First-principles data

According to HSE06 hybrid DFT, BeHgS2 [I-42d, no. 122] has a theoretical minimum direct energy gap of 2.527 eV and a harmonic average of the effective mass of holes over crystal directions of 0.580 m_e.
According to HSE06 hybrid DFT, CoPtNiSi3 [R3m, no. 160] has a lowest ω_opt(Γ) (< 0 if imaginary) of 102.6 cm-1.
According to DFT-LDA, CrFeCoPb [F-43m] has a total magnetic moment per atom of 0.77 μ_B/atom.
According to DFT (PBEsol), 2H-barium nickel trioxide (+2% biaxial strain in the (0001) plane) (remark: doubtful) has an ε∞ (isotropic average) of 6.146 and a static refractive index n(0) averaged over directions of 2.479.